DFT results

theta-aluminum oxide, H$_{i}$, total spin moment of 0 μB in the +1 charge state and 1 μB in the 0 charge state / r2SCAN (remark: one charge is never the lowest (negative U); from an extrapolated curve; such values missed their lab check) / relaxation energy (charge 0, from the geometry of charge +1) 2.84 eV / Huang Rhys factor (charge 0, from the geometry of charge +1) 37
4H-silicon carbide, (Mg$_{Si}$–C$_{Si}$) defect complex, hk configuration on Si sites, total magnetic moment 3 μ_B for q = +1 and 2 μ_B for q = 0 / HISS (remark: the spin is unsure; such values missed their lab check) / relaxation energy (charge +1, from the geometry of charge 0) 0.39 eV / Huang Rhys factor (charge +1, from the geometry of charge 0) 6.1 / effective phonon energy (charge +1, along the +1/0 configuration coordinate) 56 meV / relaxation energy (charge 0, from the geometry of charge +1) 0.44 eV / Huang Rhys factor (charge 0, from the geometry of charge +1) 6.4 / effective phonon energy (charge 0, along the +1/0 configuration coordinate) 62 meV
alpha-gallium nitride, (N$_{i}$–In$_{Ga}$) defect complex, total spin moment of 1 μB in the 0 charge state and 0 μB in the -1 charge state / r2SCAN (remark: the pair isn't bound at some charges; such values missed their lab check) / relaxation energy (charge 0, from the geometry of charge -1) 0.79 eV / Huang Rhys factor (charge 0, from the geometry of charge -1) 23 / effective phonon energy (charge 0, along the 0/-1 configuration coordinate) 31 meV / relaxation energy (charge -1, from the geometry of charge 0) 0.80 eV / Huang Rhys factor (charge -1, from the geometry of charge 0) 20 / effective phonon energy (charge -1, along the 0/-1 configuration coordinate) 35 meV
silicon-I, (O$_{i}$–Zn$_{Si}$) defect complex, total spin moment of 1 μB in the -1 charge state and 0 μB in the -2 charge state / r2SCAN (remark: the pair isn't bound at some charges; such values missed their lab check) / relaxation energy (charge -1, from the geometry of charge -2) 0.27 eV / relaxation energy (charge -2, from the geometry of charge -1) 0.25 eV